DFT results

PBE run on rhombohedral Mg3Zn2O5 (space group R-3m, No. 166), under an applied pressure of 2 GPa finished: electron effective mass = 0.31 m_e
PBE run on 3C-aluminum nitride finished: lattice constant a = 4.403 Å, density = 3.190 g/cm³, mean distance to the nearest neighbour = 1.906 Å, shortest distance from Al to another atom = 1.906 Å [experiment: a = 4.38 Å (zincblende, metastable polytype); AlN (wurtzite, P63mc): density = 3.26 g/cm³ (300 K)]
rSCAN run on monoclinic Mn2SeTe (space group P2/m, No. 10), under uniaxial strain of -3% in the [001] direction finished: largest spin moment on one atom = 4.247 μB
HSE06@PBE run on Ge2SSe, ultrathin sheet, under an in-plane biaxial strain of -1% finished: calculated smallest direct gap = 1.976 eV
PBE run on hexagonal NaCdC12 (space group P6/mmm, No. 191) (remark: doubtful: it relaxed to a cell whose proportions differ from the given one's by over 8%) finished: formation energy = -0.05 eV/atom
PBE run on hexagonal Cu2InGaO4 (space group P-6m2, No. 187), under uniaxial strain of -0.75% in the [0001] direction finished: mean transverse strain = 0.294 %
PBE+D3(BJ) run on rhombohedral ScSbSe2Te (space group R3m, No. 160) finished: volume = 26.1 Å³/atom
PBE run on monoclinic NiMo (space group P2/m, No. 10), fixed NiFe cell finished: mean distance to the nearest neighbour = 2.469 Å, mean distance from the Mo site to its 12 nearest neighbours = 2.536 Å
PBE run on cubic VCoSi (space group F-43m, No. 216), under uniaxial strain of +1% in the [001] direction (remark: doubtful) finished: mean electronic relative permittivity = 28.37
LDA run on rocksalt niobium carbide finished: density of states within about 0.2 eV of the Fermi level = 0.356 states/eV per atom, mean Fermi velocity = 8.265 10⁵ m/s
LDA+SOC run on hexagonal WReTe4 (space group P-6m2, No. 187) finished: density of states within about 0.2 eV of the Fermi level = 0.472 states/eV per atom
GW (G0W0 from PBE) run on Ge5STe4 (space group Cm), +1.2% biaxial strain in the (001) plane finished: calculated band gap = 0.54 eV